crystal & space group & method & remark & formation energy from the elements [eV/atom] & measured \\
\hline
NaScSe2 & P-3m1 & BEEF-vdW & - & -1.59 & - \\
HfCuAg$_3$Zn intermetallic & R3m & DFT (LDA) & doubtful: it includes the strain energy of another functional's geometry & 0.11 & - \\
tin lead oxide (Sn$_5$Pb$_3$O$_{12}$) & P1 & DFT-r2SCAN & - & -1.32 & - \\
ordered Hf$_{0.5}$Ti$_{0.5}$Se$_2$ & P2$_1$ & MS0 & - & -1.12 & - \\
barium zirconium arsenide (BaZrAs$_2$) & P6$_3$/mmc & WC & - & -1.13 & - \\
Ti$_2$FeIr$_2$PdAl$_2$ & P-4m2 & AM05 & doubtful: it includes the strain energy of another functional's geometry & -0.82 & - \\
InNbO$_4$ (indium niobate) & Cmmm & DFT-PBEsol & - & -2.30 & - \\
CsCN (cesium cyanide) & Pmmn & optB88-vdW & - & -0.42 & CsCN (Pm-3m): formation enthalpy = -121 kJ/mol (298.15 K) \\
Rh$_3$PtGa$_2$ intermetallic & P-3m1 & DFT-r2SCAN & - & -0.48 & - \\
titanium niobium molybdenum silicide (Ti$_3$NbMoSi$_3$) & P4mm & rMS-RPBEl & doubtful: it includes the strain energy of another functional's geometry & -0.32 & - \\
InGa4AlN6 & P3m1 & DFT-r2SCAN & - & -0.67 & - \\
AgCuInGaTe$_4$ & I-4 & PET-OMAD-S (machine-learned potential) & - & -0.21 & - \\